formula	space group	system	functional	result	experimental value
MgZnSnO4	Imma	-	r²SCAN	density 5.64 g/cm^3; formation energy ΔEcp relative to the most competing phases -8 meV atom⁻¹; cohesive energy of the solid 4.68 eV atom⁻¹	-
Ni3SnSi	P-6m2	-	r²SCAN	density 8.06 g/cm^3; cohesive energy of the solid 4.74 eV atom⁻¹; N(EF) 0.468 per eV per atom	-
Co2Ni3Al4	Cmmm	-	r²SCAN	density 6.35 g/cm^3; formation energy ΔEcp relative to the most competing phases 21 meV atom⁻¹; cohesive energy of the solid 4.75 eV atom⁻¹; N(EF) 0.42 per eV per atom	-
Nb3F7	P-6	-	r²SCAN	density 4.55 g/cm^3; formation energy ΔEcp relative to the most competing phases 298 meV atom⁻¹; cohesive energy of the solid 5.21 eV atom⁻¹	-
ZnBe3TeO7	R3m	-	r²SCAN	density 4.54 g/cm^3; formation energy ΔEcp relative to the most competing phases 116 meV atom⁻¹; cohesive energy of the solid 4.95 eV atom⁻¹	-
Cu2Cd Laves phase	P63/mmc	-	r²SCAN	density 9.29 g/cm^3; formation energy ΔEcp relative to the most competing phases 8 meV atom⁻¹; cohesive energy of the solid 2.95 eV atom⁻¹; N(EF) 0.34 per eV per atom	-
CsHf3ZrN5	Pm	spin-restricted	r²SCAN+rVV10	density 7.57 g/cm^3; cohesive energy of the solid 6.80 eV atom⁻¹; N(EF) 0.17 per eV per atom	-
Pd4P	P-421c	-	r²SCAN	density 10.36 g/cm^3; formation energy ΔEcp relative to the most competing phases 6 meV atom⁻¹; cohesive energy of the solid 4.38 eV atom⁻¹; N(EF) 0.53 per eV per atom	Pd4P (amorphous): density = 10.22 g/cm³
BiScGeTe4	P21/m	-	r²SCAN	density 5.85 g/cm^3; formation energy ΔEcp relative to the most competing phases 47 meV atom⁻¹; cohesive energy of the solid 3.34 eV atom⁻¹	-
CsAlS2	C2/c	-	r²SCAN	density 2.97 g/cm^3; formation energy ΔEcp relative to the most competing phases -80 meV atom⁻¹; cohesive energy of the solid 4.10 eV atom⁻¹	-
Ba2Pb2Ti3O10	Fmm2	-	r²SCAN+rVV10	density 7.21 g/cm^3; formation energy ΔEcp relative to the most competing phases 31 meV atom⁻¹; cohesive energy of the solid 6.11 eV atom⁻¹	-
BiMn2O6	P-31m	-	r²SCAN+U	density 6.87 g/cm^3	-
Sr2Sm8S9F10	I4/mmm	-	r²SCAN	density 6.04 g/cm^3; formation energy ΔEcp relative to the most competing phases 17 meV atom⁻¹	-
GdBrCl	P63mc	-	r²SCAN+rVV10	density 5.41 g/cm^3; formation energy ΔEcp relative to the most competing phases 4 meV atom⁻¹; cohesive energy of the solid 4.56 eV atom⁻¹	-
Ba2Ca2Bi2O	I4/mmm	-	r²SCAN+rVV10	density 6.04 g/cm^3; formation energy ΔEcp relative to the most competing phases -37 meV atom⁻¹; cohesive energy of the solid 4.21 eV atom⁻¹	-
NaGe2N3	Cmc21	-	r²SCAN	density 4.73 g/cm^3; formation energy ΔEcp relative to the most competing phases 135 meV atom⁻¹; cohesive energy of the solid 4.07 eV atom⁻¹	-
CaY2S3	I4/mmm	-	r²SCAN	density 4.03 g/cm^3; formation energy ΔEcp relative to the most competing phases 11 meV atom⁻¹; cohesive energy of the solid 5.52 eV atom⁻¹; N(EF) 0.31 per eV per atom	-
Sr3Ca3IrPt2	P-62m	-	BEEF-vdW	density 6.21 g/cm^3; N(EF) 0.36 per eV per atom	-
CsPbZrF7	Cmc21	-	r²SCAN	density 4.95 g/cm^3; cohesive energy of the solid 4.98 eV atom⁻¹	-
PbZnF6	R-3	-	r²SCAN+rVV10	density 6.07 g/cm^3; formation energy ΔEcp relative to the most competing phases -22 meV atom⁻¹; cohesive energy of the solid 3.58 eV atom⁻¹	-
EuCo2P2	I4/mmm	-	r²SCAN	density 7.15 g/cm^3; cohesive energy of the solid 4.59 eV atom⁻¹; N(EF) 0.63 per eV per atom	-
GaSbO4	Cmmm	-	optB86b-vdW	density 6.40 g/cm^3; formation energy ΔEcp relative to the most competing phases -90 meV atom⁻¹	GaSbO4 (rutile, P42/mnm): density = 6.54 g/cm³
Zr3ICl2	C2/m	-	optB86b-vdW	density 5.19 g/cm^3; formation energy ΔEcp relative to the most competing phases 10 meV atom⁻¹; N(EF) 0.21 per eV per atom	-
Mn2B	I4/mcm	-	GGA-PBE	density 7.55 g/cm^3; formation energy ΔEcp relative to the most competing phases 5 meV atom⁻¹; cohesive energy of the solid 5.08 eV atom⁻¹; N(EF) 0.60 per eV per atom	density = 7.19 g/cm³ (CuAl2 type, X-ray density, X-ray diffraction)